Computed values

Within DFT-PBE, ordered Hf0.5Ti0.5SnS4 (C2/m) (remark: doubtful: it includes the strain energy of another functional's geometry) is found to have an energy of mixing from TiSnS4 and HfSnS4 in the Imma structure of 2.612 meV/atom.